W at the coincidence interface of Rh(111) with Si-terminated 3C-SiC(111), substituting for Rh 1.0 Å from the interface plane, one solute atom per 0.75 nm², matched at 4:3 surface cells, rotated by 30°, SiC strained by 0.7% and 0.7% by DFT (r2SCAN) (remark: not checked against measurements; an idealized interface, with no sites tried inside the SiC) => E_seg relative to a substitutional site in bulk Rh (negative if bound) 0.36 eV